Calculated properties

Within GW (G0W0 from PBE), Ge3SiO8 (P2/m) is found to have a calculated VBM–CBM gap of 4.33 eV.
A sheet of SnGeSb4Te8 (P2/m) (2 layers) was studied in DFT (LDA), where its calculated VBM–CBM gap equals 0.39 eV.